Computed values

Crystal, Symmetry, System, Theory, Remark, Result
InP, -, "(V(P) + N(P)) complex, charge state -1", r2SCAN, -, Bader charge of one P atom 6.3 Å from the defect center -0.83 e; Bader charge of one In atom 6.9 Å from the defect center 0.81 e
NbSi2, P6222, "interstitial P, most stable site, P next to 4 Si and 4 Nb", r2SCAN, -, net Bader charge of phosphorus -2.02 e; volume of the P atom's Bader basin 18.1 Å³
P interstitial in a-Ti35Al15N50, -, "largest-void insertion with ionic relaxation, mean of the per-site values", r2SCAN, a learned potential made the glass, "Bader charge of P at the saddle point of the lowest-barrier hop -0.97 e; volume assigned to phosphorus by Bader partitioning at the transition state of the lowest-activation-energy hop 22.4 Å³; local magnetic moment of P at the transition state of the lowest-barrier jump 0 μ_B; d_min(P–X), X = any atom, at the lowest-energy-barrier saddle point 2.08 Å"